Computed values

crystal & system & functional & remark & result \\
\hline
adsorbate-free Al (111) facet & surface Al atom (bonded to 8 Al, and to O of the adsorbate; level with the adsorbate-free surface's top heavy atom; one of 2 alike) beside the adsorbed product of the step MoO2Cl2 → MoOCl2* + O*, coverage 0.91 per nm² & r²SCAN ΔSCF on r²SCAN+rVV10 geometries & its lab check passed, but had no case like this; the product may have lower forms & Al 2p3/2 core-level binding energy relative to EF (calibrated against one experimental peak) 73.09 eV; ΔBE(Al 2p3/2) vs. the substrate peak 0.44 eV; initial-state Al 2p3/2 chemical shift referenced to the substrate signal 0.34 eV; final-state contribution to the Al 2p3/2 core-level shift relative to the substrate peak 0.10 eV \\
w-ZnSe with a 180° domain wall on (21-30) & an IDB* with a kink every 2½ cells, whose step moves those kinks, at -3% biaxial strain across the polar axis & r²SCAN+rVV10 & not checked against measurements; small changes of the gap are unreliable & calculated VBM–CBM gap (of a single domain, on the supercell's k-mesh) 1.89 eV; calculated VBM–CBM gap (with the walls, on the supercell's k-mesh) 1.95 eV; upward shift of the valence band top from its single-domain position 0.00 eV; Ec − Ec(single domain) 0.06 eV \\